Compound  Symmetry  System  Method  Remark  Result
bare, unpassivated amorphous InGaZnO4  -  surface O atom (bonded to Ga and In, and to Ga of the adsorbate; 0.1 Å below the adsorbate-free surface's top heavy atom) beside intact adsorbed GaMe3, at a coverage of 0.86/nm²  PBEsol ΔSCF on r2SCAN+rVV10 geometries  its lab check passed, but had no case like this; one small patch, and a learned potential made the glass; at best metastable, as a reacted form is lower  O 1s BE (vs. E_vac of the adsorbate-free surface, one-point calibration to experiment) 536.33 eV; O 1s CLS relative to the substrate component 0.24 eV
low quartz (SiO2)  -  (v_O + B_Si) complex, ground-state structure at each charge state q  hybrid DFT (HSE06)  the pair may not be bound; not checked against measurements  lowest principal value of the defect elastic dipole, q = -1, Fermi energy at the valence-band maximum (expansion positive) -13.4 eV; middle eigenvalue of the elastic dipole tensor, charge state -1, EF at the valence band maximum (positive for lattice expansion) -3.4 eV; largest principal value of the elastic dipole tensor in charge state -1 with the Fermi level at the VBM (positive for lattice expansion) 0.6 eV
interstitial H in a non-crystalline In-Ga-Zn mixed oxide (In:Ga:Zn = 3:1:1 by moles of metal)  -  -  hybrid DFT (HSE06)  a learned potential made the glass; not checked against measurements  standard deviation across sites of the minimum activation energy for a single proton jump to another O, in the +1 charge state 0.23 eV
amorphous Si3N4, surface groups: 4.3 NH2/nm² + 4.3 NH/nm²  -  tricarbonyl(trimethylenemethane)ruthenium adsorbed on a full inhibitor layer of HCOOH (bound by HCOOH + NH2* → CHO2* + NH3; 4.3 per nm²), less one molecule per cell,, in-plane cell area 1.16 nm²  transition-state theory on r2SCAN+rVV10  not checked against measurements; one patch of a glass that a learned potential made; the slab has a lower form; with estimated vibrations  Arrhenius parameter Ea of molecular desorption at 250 °C 0.55 eV; base-10 logarithm of the Arrhenius A factor for non-dissociative desorption in s⁻¹ at 250 °C 17.6; log10[k_des,mol (s⁻¹)] at 150 °C 11.0; log10[k_des,mol (s⁻¹)] at 250 °C 12.3; log10[k_des,mol (s⁻¹)] at 350 °C 13.1
ordered Hf0.5Zr0.5O2  Cmmm  Y_Zr  DD-RSH-CAM  a lower state may be missing; the carriers may be the host's own; a charge may not be stable; this method missed its lab check  trap level Et − Ev (1+/0) 0.83 eV; trap depth Ec − Et (1+/0) 5.62 eV
the reaction BBB* → B2* + B* on Rh(211)  -  -  harmonic transition-state theory on RPBE//rev-vdW-DF2  the surface itself rearranges; the saddle has no imaginary mode on a rigid slab  decadic logarithm of the forward rate coefficient in s⁻¹ at 200 °C 7.2; decadic logarithm of the forward rate coefficient in s⁻¹ at 300 °C 8.1; decadic logarithm of the forward rate coefficient in s⁻¹ at 400 °C 8.9
CHCHCHCHCCHO adsorbed on the Ir (211) facet  -  -  rev-vdW-DF2  this method missed its lab check  formation energy E_f with respect to gaseous CH4, H2O and H2 4.71 eV
cyclo-CH(CH2CH3)CH2CH2CH2CH2 adsorbed on Mo(110)  -  -  rev-vdW-DF2  this method missed its lab check  ΔE_ads (negative for stable adsorption) -0.77 eV; E_f (vs. CH4(g), H2(g)) 3.87 eV
amorphous Si36F8O68 representing fluorosilicate glass (SiOF) with 7 at.% F  -  one N2 molecule, at the transition state in the bottleneck of one simulation cell, centered 2.49 Å from the nearest atom of the unperturbed glass, shortest contact N···F 2.69 Å  r2SCAN+rVV10  the glass is a bond-switching model  ω_harm of the guest (highest mode, fixed host) 2490 1/cm; harmonic wavenumber ν̃ of the 2nd highest guest mode in a rigid glass matrix 210 1/cm; rigid-host harmonic frequency ω of guest mode 3 (in descending order of frequency) 200 1/cm; 4th highest harmonic normal-mode frequency of the gas species with the glass network fixed 140 1/cm; 5th highest harmonic normal-mode frequency of the gas species with the glass network fixed 130 1/cm
CFO adsorbed on the Ru (0001) facet  -  -  r2SCAN+rVV10//rev-vdW-DF2  the same calculation in rev-vdW-DF2 missed its lab check; some starts fell apart, so it may be short-lived  ΔE_form (ref. H2O(g), CH4(g), HF(g), H2(g)) 1.45 eV
Si  Fd-3m  slip by 1/2[1-10] on (111), in the shuffle set, under 3% compressive strain along the plane's normal, counting the work against that constant stress  HSE06 on r2SCAN geometries  not checked against measurements  unstable stacking-fault energy, relaxed only along the normal 1841 mJ/m²
an adatom of Au on free-standing monolayer 1T-SnSe2  -  -  r2SCAN+rVV10 with spin–orbit coupling  depends on the cell's size; such values missed their lab check  trap level Et − Ev (0/1-) 1.17 eV; trap depth Ec − Et (0/1-) -0.09 eV; (0/-1) transition level referenced to vacuum -5.13 eV
polar orthorhombic (Pca21) ZrO2 with Y on 6.25% of the cation sites and compensating vacancies on 1.56% of the O sites  -  0% biaxially strained (001) film, disorder represented by a single Zr30Y2O63 SQS, concerted polarization flip, polar and spacer layers exchanging roles  DFT (r2SCAN)  the same calculation in r2SCAN+rVV10 missed its lab check; real films switch at far lower fields  intrinsic coercive field from the maximum slope of the switching path, forward 7.3 MV/cm; intrinsic coercive field for backward switching, from the steepest slope of the energy path 5.0 MV/cm
wurtzite GaN  -  K_Ga, spin state with total moment 1 μB for defect charge -1 and 0 μB for defect charge -2  HISS  this method missed its lab check  trap level Et − Ev (1-/2-) 2.01 eV; trap depth Ec − Et (1-/2-) 2.05 eV
a-Al2O3 with 7.2 F/nm²  -  MoOCl4 adsorbed, in-plane cell area 1.11 nm²  r2SCAN+rVV10  includes a rearrangement of the surface; one patch of a glass that a learned potential made; the slab has a lower form  supercell dipole moment change due to adsorption, positive when the positive end points to the vacuum 0.30 e Å; adsorption-energy ZPE correction 0.02 eV; entropy change upon adsorption within the harmonic approximation, T = 250 °C, p = 1 bar -178 J/(mol K)
elementary step CH3CH2CH2CH* + * → CH3CH2CH2C* + H* on Mo3Si(110) with Si termination  -  -  RPBE//rev-vdW-DF2  -  ETS − EIS, with the adsorbed reactant as initial state 0.48 eV